Calculated properties

Zr-MER (silica framework with 0 Ge) by PBE-D4 → H2O binding energy 80.6 kJ mol⁻¹, CH3CN binding energy 97.6 kJ mol⁻¹, density ρ 1.84 g/cm3, limiting pore diameter 2.5 Å